1. gaseous RuOI2⁻, doublet, anion of: diiodooxoruthenium: ωB97M-V//ωB97X-D3(BJ) electronic energy of the quartet relative to the doublet 0.31 eV